Task: estimate the r²SCAN result for a Co-for-Al substitution in w-AlN (remark: this charge state isn't settled).
Answer: Bader charge of the Co atom (defect charge +1) 1.48 e

Q: What does r²SCAN give for Co on C's site in 4H-SiC (space group P63mc) (on the 2a site with 4 Si neighbours at a mean 1.89 Å)?
A: The Bader charge of the Co atom (defect charge +2) is -0.65 e, the Bader charge of the Co atom (defect charge +1) is -1.12 e, the Bader charge of the Co atom (defect charge 0) is -1.04 e and the Bader charge of the Co atom (defect charge -1) is -1.09 e.